Simulation summary

compound & space group & case & method & remark & result \\
\hline
Zr2Ni2Si3 & P21/m & Hf substituting for Zr (9-fold site), 1 in 8 & r²SCAN & - & average DOS within approximately ±0.4 eV of the Fermi level 0.426 states/eV per atom \\
Rb2NaVF6 & Fm-3m & neutral F vacancy, 30-atom cell & PBEsol & - & average DOS within approximately ±0.4 eV of the Fermi level 0.416 states/eV per atom; spin polarization near the Fermi level 99.98 %; total spin magnetic moment of the cell 7 μB; largest single-site spin moment (m$_{max}$) 1.937 μB \\
Nb$_5$Ta$_2$Ti & I4/mmm & - & r²SCAN & - & average DOS within approximately ±0.4 eV of the Fermi level 1.466 states/eV per atom \\
AlVAc$_2$O$_6$ & Fm$\bar{3}$m & - & r²SCAN & doubtful: the run may have ended in a false, metastable or unconverged electronic or spin state & average DOS within approximately ±0.4 eV of the Fermi level 0.347 states/eV per atom; spin polarization near the Fermi level 100 % \\
WP$_2$ & C2/m & vanadium incorporated on the tungsten sublattice, 1/12 substitution & BEEF-vdW & - & average DOS within approximately ±0.4 eV of the Fermi level 0.351 states/eV per atom \\
Al$_2$VTi & I4/mmm & neutral antisite titanium on the vanadium sublattice, 36 atoms per supercell & PBEsol & - & average DOS within approximately ±0.4 eV of the Fermi level 0.734 states/eV per atom \\
ordered Zr$_5$Cu$_2$In$_{0.5}$Ga$_{0.5}$ & Cmmm & - & vdW-DF2 & - & average DOS within approximately ±0.4 eV of the Fermi level 0.893 states/eV per atom \\
Pd4Cu3In2 & C2/m & - & mBEEF & - & average DOS within approximately ±0.4 eV of the Fermi level 0.353 states/eV per atom \\
PdRhIr & P$\bar{3}$m1 & neutral rhodium vacancy, 54 atoms per supercell & PBEsol & - & average DOS within approximately ±0.4 eV of the Fermi level 1.252 states/eV per atom \\
NiMo$_2$Ti$_3$ & P4/mmm & - & HISS & - & average DOS within approximately ±0.4 eV of the Fermi level 0.848 states/eV per atom \\
ordered Ba$_{0.5}$Sr$_{0.5}$Rh$_3$Zn$_2$ & P6/mmm & - & r²SCAN & - & average DOS within approximately ±0.4 eV of the Fermi level 0.992 states/eV per atom; G$_{Hill}$ 50.41 GPa; isotropic Young's modulus in the Voigt–Reuss–Hill (VRH) scheme 133.0 GPa; C$_{11}$ 174.2 GPa; C$_{12}$ 91.25 GPa; C$_{13}$ 88.75 GPa \\
Pt$_4$SrB & P6/mmm & iridium incorporated on the platinum sublattice (6-fold site), 1/24 substitution & r²SCAN & - & average DOS within approximately ±0.4 eV of the Fermi level 0.527 states/eV per atom \\
Al$_3$RhMg$_3$Si$_2$ & P31m & neutral antisite rhodium on the silicon sublattice, 54 atoms per supercell & BEEF-vdW & doubtful & average DOS within approximately ±0.4 eV of the Fermi level 0.315 states/eV per atom \\
TaW4MoN6 & P-6m2 & - & HSE06 & - & average DOS within approximately ±0.4 eV of the Fermi level 0.398 states/eV per atom \\
AuBa$_2$N$_2$ & P$\bar{1}$ & - & AM05 & - & average DOS within approximately ±0.4 eV of the Fermi level 0.531 states/eV per atom \\
AlGaInSb$_3$ & Amm2 & silicon incorporated on the aluminum sublattice, 1/4 substitution & HSE12 & - & average DOS within approximately ±0.4 eV of the Fermi level 0.258 states/eV per atom \\
D019 Ti3Sn & P63/mmc & Pt substituting for Sn, 1 in 6 & HSE06 & - & average DOS within approximately ±0.4 eV of the Fermi level 0.705 states/eV per atom \\
CuTi$_5$Sb$_2$ & I4/mcm & hafnium incorporated on the titanium sublattice (6-fold site), Hf doping level: 5% & r²SCAN+SOC & - & average DOS within approximately ±0.4 eV of the Fermi level 1.059 states/eV per atom \\
ordered Hf$_{0.5}$Zr$_{0.5}$Ta$_2$ & F$\bar{4}$3m & - & TPSS & - & average DOS within approximately ±0.4 eV of the Fermi level 1.858 states/eV per atom \\
Co$_3$Fe$_2$ & I4/mmm & iridium incorporated on the cobalt sublattice (8-fold site), 1/15 substitution & HSE06 & - & average DOS within approximately ±0.4 eV of the Fermi level 0.232 states/eV per atom; spin polarization near the Fermi level -4.15 %; total spin magnetic moment of the cell 57.87 μB; largest single-site spin moment (m$_{max}$) 3.264 μB \\
Ti4Ru2NiAl9 & P4mm & Hf substituting for Ti (site 4 of 4), 1 in 8 & HSE06 & - & average DOS within approximately ±0.4 eV of the Fermi level 0.478 states/eV per atom \\
Ni2CuAl5 & R3m & neutral Al-on-Ni antisite (6-fold site), 32-atom cell & BEEF-vdW & - & average DOS within approximately ±0.4 eV of the Fermi level 0.443 states/eV per atom \\
In$_6$Pd & P4/mmm & tin incorporated on the indium sublattice (site 1 of 3), 1/24 substitution & PBEsol & - & average DOS within approximately ±0.4 eV of the Fermi level 0.475 states/eV per atom \\
Sn$_2$Sc$_3$Zr$_3$ & Fmmm & - & r²SCAN & - & average DOS within approximately ±0.4 eV of the Fermi level 1.190 states/eV per atom; G$_{Hill}$ 40.52 GPa; isotropic Young's modulus in the Voigt–Reuss–Hill (VRH) scheme 105.1 GPa; ΔE$_{mix}$ vs. Pm$\bar{3}$m Sc$_3$Sn and Pm$\bar{3}$m Zr$_3$Sn 7.552 meV per atom; Poisson's ratio (Voigt–Reuss–Hill average) 0.297; v$_L$ (polycrystal) 4.840 km/s \\